Computed values

WC gives Rb$_5$Cl$_4$I (I4/mmm, #139) a formation energy of -2.08 eV/atom.